DFT results

SevenNet-0 (machine-learned potential) gives Ga5In2As5Sb2 (space group R3m) a formation enthalpy of -0.2 eV per atom.

r2SCAN gives Sn2PbBaO6 (space group Pmm2) (-3% biaxial strain in the (010) plane) a mean atomic volume of 13 A^3/atom.